Relaxed structures from a DFT study of SiH2(NHtBu)2 adsorbed on bare Pt(111)

They can include metastable forms and reference structures, such as a clean host or a free molecule. Learned potentials proposed many of the starting structures, and made any amorphous part.

A slab (C8H22N2Pt100Si), relaxed in vdW-DF2 with the first 50 atoms held:
133
Lattice="14.5539 0 0 -7.2769 12.604 0 0 0 32.5097" pbc="T T F"
Pt 0 1.681 5.243
Pt 2.911 1.681 5.243
Pt 5.821 1.681 5.243
Pt 8.732 1.681 5.243
Pt 11.643 1.681 5.243
Pt -1.456 4.201 5.243
Pt 1.456 4.201 5.243
Pt 4.366 4.201 5.243
Pt 7.277 4.201 5.243
Pt 10.188 4.201 5.243
Pt -2.911 6.722 5.243
Pt 0 6.722 5.243
Pt 2.911 6.722 5.243
Pt 5.821 6.722 5.243
Pt 8.732 6.722 5.243
Pt -4.366 9.243 5.243
Pt -1.456 9.243 5.243
Pt 1.456 9.243 5.243
Pt 4.366 9.243 5.243
Pt 7.277 9.243 5.243
Pt -5.821 11.763 5.243
Pt -2.911 11.763 5.243
Pt 0 11.763 5.243
Pt 2.911 11.763 5.243
Pt 5.821 11.763 5.243
Pt 1.456 0.84 7.62
Pt 4.366 0.84 7.62
Pt 7.277 0.84 7.62
Pt 10.188 0.84 7.62
Pt 13.098 0.84 7.62
Pt 0 3.361 7.62
Pt 2.911 3.361 7.62
Pt 5.821 3.361 7.62
Pt 8.732 3.361 7.62
Pt 11.643 3.361 7.62
Pt -1.456 5.882 7.62
Pt 1.456 5.882 7.62
Pt 4.366 5.882 7.62
Pt 7.277 5.882 7.62
Pt 10.188 5.882 7.62
Pt -2.911 8.402 7.62
Pt 0 8.402 7.62
Pt 2.911 8.402 7.62
Pt 5.821 8.402 7.62
Pt 8.732 8.402 7.62
Pt -4.366 10.923 7.62
Pt -1.456 10.923 7.62
Pt 1.456 10.923 7.62
Pt 4.366 10.923 7.62
Pt 7.277 10.923 7.62
Pt -1.456 2.519 9.97
Pt 1.452 2.52 9.969
Pt 4.361 2.522 9.965
Pt 7.277 2.518 9.963
Pt 10.189 2.518 9.966
Pt -2.908 5.041 9.969
Pt -0.001 5.041 9.971
Pt 2.905 5.043 9.97
Pt 5.816 5.042 9.966
Pt 8.734 5.039 9.963
Pt -4.365 7.562 9.967
Pt -1.454 7.562 9.97
Pt 1.455 7.561 9.971
Pt 4.362 7.563 9.971
Pt 7.272 7.561 9.967
Pt -2.91 10.081 9.968
Pt 0 10.078 9.97
Pt 2.909 10.081 9.971
Pt 5.817 10.083 9.969
Pt 8.73 10.082 9.968
Pt -4.368 12.602 9.97
Pt -1.456 12.598 9.966
Pt 1.454 12.599 9.97
Pt 4.364 12.602 9.971
Pt 7.275 12.602 9.97
Pt 5.814 1.669 12.342
Pt 7.271 4.203 12.35
Pt 8.733 6.713 12.348
Pt -0.002 1.676 12.367
Pt 2.904 1.676 12.364
Pt 8.736 1.671 12.356
Pt 11.646 1.675 12.367
Pt -1.456 4.196 12.367
Pt 1.454 4.197 12.367
Pt 4.362 4.2 12.364
Pt 10.19 4.195 12.36
Pt -2.908 6.717 12.364
Pt 0 6.718 12.367
Pt 2.908 6.719 12.371
Pt 5.815 6.719 12.369
Pt -4.368 9.241 12.361
Pt -1.458 9.238 12.368
Pt 1.454 9.238 12.369
Pt 4.365 9.237 12.371
Pt 7.273 9.242 12.36
Pt -5.825 11.759 12.367
Pt -2.916 11.756 12.366
Pt -0.001 11.752 12.367
Pt 2.912 11.755 12.369
Pt 5.82 11.76 12.368
H 8.501 1.857 15.048
H 5.92 1.61 15.063
H 8.751 6.711 15.075
H 7.695 8.089 15.438
H 5.746 3.317 15.47
H 8.307 3.572 15.468
C 8.528 7.488 15.816
C 5.87 2.318 15.897
C 8.398 2.565 15.882
H 9.402 8.14 15.903
H 6.304 6.39 16.334
H 7.39 0.059 16.462
H 4.984 2.083 16.491
H 9.313 2.517 16.478
C 7.155 2.213 16.747
H 9.601 5.207 16.945
N 6.965 5.985 16.99
C 8.172 6.847 17.175
C 7.299 0.77 17.288
H 4.907 4.664 17.645
C 9.361 5.989 17.668
H 10.243 6.619 17.802
H 6.43 0.498 17.89
H 8.193 0.678 17.911
N 7.056 3.146 17.907
H 7.031 8.583 17.866
Si 6.334 4.727 18.022
C 7.871 7.972 18.206
H 8.74 8.624 18.334
H 7.733 2.919 18.629
H 9.143 5.517 18.629
H 7.614 7.546 19.177
H 6.535 5.061 19.451

A slab (C8H22N2Pt100Si), relaxed in rev-vdW-DF2 with the first 50 atoms held:
133
Lattice="13.9793 0 0 -6.9897 12.1064 0 0 0 31.2263" pbc="T T F"
Pt 0 1.615 5.037
Pt 2.796 1.615 5.037
Pt 5.591 1.615 5.037
Pt 8.388 1.615 5.037
Pt 11.183 1.615 5.037
Pt -1.398 4.035 5.037
Pt 1.398 4.035 5.037
Pt 4.193 4.035 5.037
Pt 6.99 4.035 5.037
Pt 9.786 4.035 5.037
Pt -2.796 6.457 5.037
Pt 0 6.457 5.037
Pt 2.796 6.457 5.037
Pt 5.591 6.457 5.037
Pt 8.388 6.457 5.037
Pt -4.193 8.878 5.037
Pt -1.398 8.878 5.037
Pt 1.398 8.878 5.037
Pt 4.193 8.878 5.037
Pt 6.99 8.878 5.037
Pt -5.592 11.299 5.037
Pt -2.796 11.299 5.037
Pt 0 11.299 5.037
Pt 2.796 11.299 5.037
Pt 5.591 11.299 5.037
Pt 1.398 0.807 7.319
Pt 4.193 0.807 7.319
Pt 6.99 0.807 7.319
Pt 9.786 0.807 7.319
Pt 12.581 0.807 7.319
Pt 0 3.228 7.319
Pt 2.796 3.228 7.319
Pt 5.591 3.228 7.319
Pt 8.388 3.228 7.319
Pt 11.183 3.228 7.319
Pt -1.398 5.65 7.319
Pt 1.398 5.65 7.319
Pt 4.193 5.65 7.319
Pt 6.99 5.65 7.319
Pt 9.786 5.65 7.319
Pt -2.796 8.07 7.319
Pt 0 8.07 7.319
Pt 2.796 8.07 7.319
Pt 5.591 8.07 7.319
Pt 8.388 8.07 7.319
Pt -4.193 10.492 7.319
Pt -1.398 10.492 7.319
Pt 1.398 10.492 7.319
Pt 4.193 10.492 7.319
Pt 6.99 10.492 7.319
Pt 0.017 0.032 9.632
Pt 11.195 0.003 9.583
Pt -1.381 2.413 9.633
Pt 1.402 2.41 9.617
Pt 4.208 2.421 9.579
Pt 7.004 2.414 9.571
Pt 9.804 2.414 9.591
Pt -2.769 4.816 9.605
Pt 0.004 4.813 9.613
Pt 2.79 4.817 9.609
Pt 5.595 4.831 9.587
Pt 8.412 4.826 9.58
Pt -1.383 7.245 9.572
Pt 1.417 7.238 9.583
Pt 4.2 7.239 9.589
Pt 6.989 7.241 9.582
Pt 9.792 7.244 9.567
Pt -2.788 9.667 9.572
Pt 0.017 9.667 9.574
Pt 2.813 9.672 9.573
Pt 5.605 9.681 9.566
Pt 8.388 9.673 9.563
Pt -4.176 12.096 9.571
Pt -1.384 12.094 9.575
Pt 1.41 12.093 9.573
Pt 11.176 1.525 11.912
Pt 2.87 1.555 11.86
Pt 5.63 1.575 11.873
Pt 8.384 1.567 11.868
Pt 4.238 3.969 11.92
Pt 7.021 3.998 11.868
Pt 9.75 4.039 11.925
Pt 8.405 6.439 11.88
Pt -2.799 6.473 11.867
Pt 0.017 6.469 11.869
Pt 2.792 6.464 11.921
Pt 5.653 6.452 11.918
Pt -4.172 8.849 11.867
Pt 7.008 8.848 11.87
Pt -1.375 8.862 11.87
Pt 1.418 8.861 11.876
Pt 4.214 8.868 11.865
Pt -5.534 11.219 11.861
Pt 5.596 11.239 11.869
Pt -2.752 11.253 11.876
Pt 0.021 11.263 11.876
Pt 2.799 11.26 11.874
Pt 0.057 1.489 12.019
Pt 1.477 4.008 11.97
Pt -1.413 4.065 11.995
H 11.101 3.133 12.801
H 4.218 5.644 12.783
Si 0.067 3.753 13.75
H 2.597 1.418 14.217
N -0.114 1.985 14.184
H -5.95 11.523 14.158
H 12.872 1.736 14.306
H -1.573 6.773 14.412
H -2.516 4.518 14.925
H 0.983 5.474 14.933
H 6.466 11.566 15.016
N 0.222 4.806 15.101
C -6.455 11.868 15.082
C 2.149 1.685 15.196
C 0.683 1.271 15.258
H 2.279 2.767 15.349
C -1.15 6.831 15.429
H -0.243 7.456 15.382
C -2.098 4.576 15.943
H -5.992 11.344 15.931
H 2.715 1.154 15.974
C -0.827 5.428 15.962
H -1.882 7.336 16.079
H -1.917 3.558 16.315
C 0.088 1.67 16.618
H -2.862 5.037 16.585
H 13.002 1.397 16.68
H 0.198 2.747 16.788
H 0.619 1.134 17.419
C -0.272 5.545 17.39
H 0.659 6.132 17.393
H -0.056 4.558 17.82
H -0.998 6.055 18.04

A slab (C8H22N2Pt100Si), relaxed in vdW-DF2 with the first 50 atoms held:
133
Lattice="14.5539 0 0 -7.2769 12.604 0 0 0 32.5097" pbc="T T F"
Pt 0 1.681 5.243
Pt 2.911 1.681 5.243
Pt 5.821 1.681 5.243
Pt 8.732 1.681 5.243
Pt 11.643 1.681 5.243
Pt -1.456 4.201 5.243
Pt 1.456 4.201 5.243
Pt 4.366 4.201 5.243
Pt 7.277 4.201 5.243
Pt 10.188 4.201 5.243
Pt -2.911 6.722 5.243
Pt 0 6.722 5.243
Pt 2.911 6.722 5.243
Pt 5.821 6.722 5.243
Pt 8.732 6.722 5.243
Pt -4.366 9.243 5.243
Pt -1.456 9.243 5.243
Pt 1.456 9.243 5.243
Pt 4.366 9.243 5.243
Pt 7.277 9.243 5.243
Pt -5.821 11.763 5.243
Pt -2.911 11.763 5.243
Pt 0 11.763 5.243
Pt 2.911 11.763 5.243
Pt 5.821 11.763 5.243
Pt 1.456 0.84 7.62
Pt 4.366 0.84 7.62
Pt 7.277 0.84 7.62
Pt 10.188 0.84 7.62
Pt 13.098 0.84 7.62
Pt 0 3.361 7.62
Pt 2.911 3.361 7.62
Pt 5.821 3.361 7.62
Pt 8.732 3.361 7.62
Pt 11.643 3.361 7.62
Pt -1.456 5.882 7.62
Pt 1.456 5.882 7.62
Pt 4.366 5.882 7.62
Pt 7.277 5.882 7.62
Pt 10.188 5.882 7.62
Pt -2.911 8.402 7.62
Pt 0 8.402 7.62
Pt 2.911 8.402 7.62
Pt 5.821 8.402 7.62
Pt 8.732 8.402 7.62
Pt -4.366 10.923 7.62
Pt -1.456 10.923 7.62
Pt 1.456 10.923 7.62
Pt 4.366 10.923 7.62
Pt 7.277 10.923 7.62
Pt 5.833 10.074 9.95
Pt 8.718 10.062 9.944
Pt 11.656 0.001 9.969
Pt -1.443 2.513 10.042
Pt 1.452 2.512 10.018
Pt 4.372 2.518 9.966
Pt 7.287 2.51 9.956
Pt 10.207 2.509 9.987
Pt -2.873 4.995 10.012
Pt -0.001 4.993 10.014
Pt 2.88 4.997 10.022
Pt 5.808 5.019 9.983
Pt 8.76 5.013 9.97
Pt -1.447 7.532 9.953
Pt 1.473 7.525 9.967
Pt 4.362 7.516 9.982
Pt 7.266 7.521 9.972
Pt 10.188 7.524 9.952
Pt -2.915 10.056 9.955
Pt 0.014 10.057 9.959
Pt 2.928 10.061 9.958
Pt -4.357 12.591 9.956
Pt -1.448 12.586 9.961
Pt 1.464 12.585 9.958
Pt 0.013 0.056 10.059
Pt 2.985 1.586 12.341
Pt 0.004 6.734 12.334
Pt -5.747 11.613 12.349
Pt 11.628 1.54 12.409
Pt 5.851 1.617 12.366
Pt 8.709 1.602 12.354
Pt 4.393 4.085 12.433
Pt 7.303 4.133 12.359
Pt 10.134 4.196 12.437
Pt -2.931 6.732 12.357
Pt 2.875 6.717 12.431
Pt 5.891 6.693 12.421
Pt 8.741 6.676 12.381
Pt -4.354 9.181 12.354
Pt -1.441 9.212 12.354
Pt 1.466 9.208 12.367
Pt 4.373 9.206 12.352
Pt 7.283 9.176 12.365
Pt 5.797 11.644 12.367
Pt -2.865 11.687 12.365
Pt 0.009 11.703 12.367
Pt 2.892 11.697 12.364
Pt 0.061 1.43 12.533
Pt 1.525 4.146 12.532
Pt -1.466 4.239 12.556
H 11.544 3.228 13.197
H 4.377 5.857 13.168
Si 0.059 3.862 14.315
N -0.122 2.093 14.786
H -6.292 12.09 14.839
H 2.6 1.475 14.916
H 13.444 1.849 14.89
H -1.61 6.953 15.048
H 0.979 5.591 15.51
H -2.566 4.676 15.6
N 0.213 4.937 15.668
H 6.698 12.175 15.664
C -6.8 12.451 15.738
C 0.651 1.37 15.91
C 2.141 1.756 15.869
H 2.288 2.828 16.021
C -1.145 7.003 16.035
H -0.235 7.605 15.952
C -2.117 4.743 16.594
C -0.823 5.583 16.566
H -6.37 11.935 16.599
H 2.672 1.226 16.664
H -1.833 7.517 16.712
H -1.942 3.735 16.971
H 13.523 1.549 17.308
C 0.037 1.785 17.27
H -2.846 5.221 17.252
H 0.174 2.848 17.453
C -0.217 5.7 17.988
H 0.714 6.273 17.959
H 0.529 1.232 18.073
H 0.001 4.719 18.41
H -0.912 6.216 18.654
